Formula & Symmetry & Method & Total magnetic moment per atom [μB per atom] & measured \\
\hline
cubic VCo$_{2}$Sn & Fm$\bar{3}$m, No. 225 & GGA-PBE & 0.75 & saturation moment per atom = 0.302 μB (L2_1 Heusler) \\